Compound & Symmetry & System & Functional & Remark & Result \\
\hline
y-yttrium pyrosilicate & - & vanadium substituting for Y, in the growth regime where the defect forms most readily & r2SCAN with HSE06 band edges & further charges may be stable & defect formation energy of the +2 charge state for EF at the valence band edge -2.67 eV; defect formation energy of the +1 charge state for EF at the valence band edge -1.24 eV; defect formation energy of the 0 charge state for EF at the valence band edge 1.26 eV; defect formation energy of the -1 charge state for EF at the valence band edge 5.57 eV \\
Ba3W2O9 & R-3c & La on Ba's site, in the growth that favours it most & r2SCAN with HSE06 band edges & - & defect formation energy of the +1 charge state for EF at the valence band edge -2.37 eV; defect formation energy of the -1 charge state for EF at the valence band edge 5.87 eV \\
diamond cubic Si & Fd-3m & Y on Si's site, in the growth that favours it most & r2SCAN with HSE06 band edges & - & defect formation energy of the +1 charge state for EF at the valence band edge 3.86 eV \\
Ba2MgMoO6 & Fm-3m, cubic & missing Mo atom, in the growth regime where the defect forms most readily & r2SCAN with HSE06 band edges & - & defect formation energy of the +2 charge state for EF at the valence band edge 3.38 eV \\
Ba5Pt2O9 & P321, trigonal & K substituting for Ba, 2d position, fractional coordinates 1/3, 2/3, 0.25, growth conditions that best promote this defect & r2SCAN with HSE06 band edges & further charges may be stable & defect formation energy of the 0 charge state for EF at the valence band edge -0.01 eV; defect formation energy of the -1 charge state for EF at the valence band edge 0.85 eV \\
beta-Ga2O3 & C2/m & Nb on Ga's site, site 4i at 0.34 0 0.19, in the growth that favours it most & r2SCAN with HSE06 band edges & further charges may be stable & defect formation energy of the +2 charge state for EF at the valence band edge -5.47 eV; defect formation energy of the +1 charge state for EF at the valence band edge -2.35 eV \\
TiGeO4 & Cmmm & interstitial Ti, in the growth that favours it most & r2SCAN with HSE06 band edges & further charges may be stable & defect formation energy of the +4 charge state for EF at the valence band edge -7.46 eV; defect formation energy of the +3 charge state for EF at the valence band edge -4.88 eV \\
In2Ti2O7 & C2/m, monoclinic & Al substituting for Ti, in the growth regime where the defect forms most readily & r2SCAN with HSE06 band edges & - & defect formation energy of the +2 charge state for EF at the valence band edge -0.23 eV; defect formation energy of the 0 charge state for EF at the valence band edge 1.93 eV \\
CaAg2O4 & I41/a, tetragonal & Ni substituting for Ca, at the chemical potentials of the host's decomposition phases & r2SCAN with HSE06 band edges & - & defect formation energy of the +2 charge state for EF at the valence band edge 0.61 eV \\
C9H5N3 & P21/c, monoclinic & S substituting for N, 4e (0.38, 0.67, 0.72), μi from equilibrium with the host's decomposition phases & r2SCAN+rVV10 with HSE06 band edges & - & defect formation energy of the +1 charge state for EF at the valence band edge 0.04 eV \\
AgMoO2(PO4) & P21/c & S on O's site, site 4e at 0.04 0.16 0.76, in the growth that favours it most & r2SCAN with HSE06 band edges & - & defect formation energy of the +1 charge state for EF at the valence band edge 0.18 eV \\
Y3InO6 & R-3, rhombohedral & Gd substituting for Y, in the growth regime where the defect forms most readily & r2SCAN with HSE06 band edges & further charges may be stable & defect formation energy of the 0 charge state for EF at the valence band edge 0.07 eV \\